Q: What does r2SCAN+rVV10 give for Hf_Mo in 2H-molybdenum ditelluride (P63/mmc) (1 in 8)?
A: The energy of substitution is -0.7 eV.